Calculated properties

At the r2SCAN level, Sc2PdGe3 (P63/mmc) shows an average screening-induced shift of the palladium 3d5/2 level of 0.70 eV.